First-principles data

## Mo3WO12 (P1), (001) biaxial strain, ε = +1.5%
DFT-r2SCAN results
remark: doubtful: two programs disagree under PBEsol
d_min(W–first shell): 1.754 angstrom
largest W–ligand distance in the first coordination shell: 2.191 angstrom